{"compound": "monoclinic Ti4NbIr", "space_group": "C2/m", "method": "DFT (r2SCAN)", "remark": "metallic, and in good metals electrons carry most of the heat", "B/G": 2.55, "longitudinal wave velocity [km/s]": 5.41, "transverse speed of sound [km/s]": 2.75, "average sound velocity [km/s]": 3.08, "Debye temperature [K]": 361, "minimum lattice thermal conductivity [W/m·K]": 0.94}
{"compound": "Hf2BiAs", "space_group": "P63/mmc", "method": "DFT (r2SCAN)", "remark": "metallic, and in good metals electrons carry most of the heat", "B/G": 1.90, "longitudinal wave velocity [km/s]": 4.03, "transverse speed of sound [km/s]": 2.24, "average sound velocity [km/s]": 2.50, "Debye temperature [K]": 264, "minimum lattice thermal conductivity [W/m·K]": 0.60}
{"compound": "tetragonal Ga2Al", "space_group": "P4/mmm", "method": "DFT (r2SCAN)", "remark": "metallic, and in good metals electrons carry most of the heat", "B/G": 7.55, "longitudinal wave velocity [km/s]": 3.68, "transverse speed of sound [km/s]": 1.23, "average sound velocity [km/s]": 1.40, "Debye temperature [K]": 160, "minimum lattice thermal conductivity [W/m·K]": 0.50}
{"compound": "tetragonal Ti4CoBi2", "space_group": "I4/mcm", "method": "DFT (r2SCAN)", "remark": "metallic, and in good metals electrons carry most of the heat", "B/G": 1.57, "longitudinal wave velocity [km/s]": 4.42, "transverse speed of sound [km/s]": 2.60, "average sound velocity [km/s]": 2.88, "Debye temperature [K]": 319, "minimum lattice thermal conductivity [W/m·K]": 0.74}
{"compound": "cubic HoPt3", "space_group": "Pm-3m", "method": "DFT (r2SCAN)", "remark": "metallic, and in good metals electrons carry most of the heat", "B/G": 2.42, "longitudinal wave velocity [km/s]": 4.04, "transverse speed of sound [km/s]": 2.09, "average sound velocity [km/s]": 2.34, "Debye temperature [K]": 271, "minimum lattice thermal conductivity [W/m·K]": 0.69}
{"compound": "rhombohedral Bi4SeS2", "space_group": "R-3m", "method": "r2SCAN+rVV10", "remark": "metallic, and in good metals electrons carry most of the heat", "B/G": 2.18, "longitudinal wave velocity [km/s]": 2.79, "transverse speed of sound [km/s]": 1.49, "average sound velocity [km/s]": 1.66, "Debye temperature [K]": 161, "minimum lattice thermal conductivity [W/m·K]": 0.34}
{"compound": "hexagonal Ca2Sn3Bi3", "space_group": "P-62m", "method": "r2SCAN+rVV10", "remark": "metallic, and in good metals electrons carry most of the heat", "B/G": 1.82, "longitudinal wave velocity [km/s]": 3.08, "transverse speed of sound [km/s]": 1.73, "average sound velocity [km/s]": 1.93, "Debye temperature [K]": 185, "minimum lattice thermal conductivity [W/m·K]": 0.38}
{"compound": "Hf2Mn5B4", "space_group": "Fmmm", "method": "DFT (r2SCAN)", "remark": "metallic, and in good metals electrons carry most of the heat", "B/G": 1.60, "longitudinal wave velocity [km/s]": 5.96, "transverse speed of sound [km/s]": 3.48, "average sound velocity [km/s]": 3.86, "Debye temperature [K]": 513, "minimum lattice thermal conductivity [W/m·K]": 1.4}
{"compound": "orthorhombic SmFeB4", "space_group": "Pbam", "method": "DFT (r2SCAN)", "remark": "metallic, and in good metals electrons carry most of the heat", "B/G": 1.07, "longitudinal wave velocity [km/s]": 7.85, "transverse speed of sound [km/s]": 5.06, "average sound velocity [km/s]": 5.55, "Debye temperature [K]": 767, "minimum lattice thermal conductivity [W/m·K]": 2.2}
{"compound": "monoclinic K3Tb(PO4)2", "space_group": "P21/m", "method": "DFT (r2SCAN)", "B/G": 1.80, "longitudinal wave velocity [km/s]": 5.17, "transverse speed of sound [km/s]": 2.92, "average sound velocity [km/s]": 3.25, "Debye temperature [K]": 402, "minimum lattice thermal conductivity [W/m·K]": 1.1}
{"compound": "Ta3V3Pt2", "space_group": "R32", "method": "DFT (r2SCAN)", "remark": "metallic, and in good metals electrons carry most of the heat", "B/G": 2.03, "longitudinal wave velocity [km/s]": 5.07, "transverse speed of sound [km/s]": 2.76, "average sound velocity [km/s]": 3.08, "Debye temperature [K]": 367, "minimum lattice thermal conductivity [W/m·K]": 0.94}
{"compound": "monoclinic MnZn5", "space_group": "Cm", "method": "DFT (r2SCAN)", "remark": "metallic, and in good metals electrons carry most of the heat", "B/G": 2.25, "longitudinal wave velocity [km/s]": 4.36, "transverse speed of sound [km/s]": 2.30, "average sound velocity [km/s]": 2.57, "Debye temperature [K]": 317, "minimum lattice thermal conductivity [W/m·K]": 0.85}
{"compound": "rhombohedral BaAu4In2Ga", "space_group": "R-3m", "method": "DFT (r2SCAN)", "remark": "metallic, and in good metals electrons carry most of the heat", "B/G": 6.05, "longitudinal wave velocity [km/s]": 2.60, "transverse speed of sound [km/s]": 0.96, "average sound velocity [km/s]": 1.09, "Debye temperature [K]": 113, "minimum lattice thermal conductivity [W/m·K]": 0.31}
{"compound": "Hg5TeSe4", "space_group": "P3m1", "method": "r2SCAN+rVV10", "remark": "metallic, and in good metals electrons carry most of the heat", "B/G": 4.27, "longitudinal wave velocity [km/s]": 2.87, "transverse speed of sound [km/s]": 1.21, "average sound velocity [km/s]": 1.37, "Debye temperature [K]": 131, "minimum lattice thermal conductivity [W/m·K]": 0.30}
{"compound": "monoclinic Mg18Al11", "space_group": "Cm", "method": "DFT (r2SCAN)", "remark": "metallic, and in good metals electrons carry most of the heat", "B/G": 2.04, "longitudinal wave velocity [km/s]": 6.43, "transverse speed of sound [km/s]": 3.51, "average sound velocity [km/s]": 3.91, "Debye temperature [K]": 429, "minimum lattice thermal conductivity [W/m·K]": 1.0}
{"compound": "triclinic C20H20Cl2N2O4", "space_group": "P-1", "method": "r2SCAN+rVV10", "B/G": 2.89, "longitudinal wave velocity [km/s]": 3.77, "transverse speed of sound [km/s]": 1.83, "average sound velocity [km/s]": 2.06, "Debye temperature [K]": 289, "minimum lattice thermal conductivity [W/m·K]": 0.92}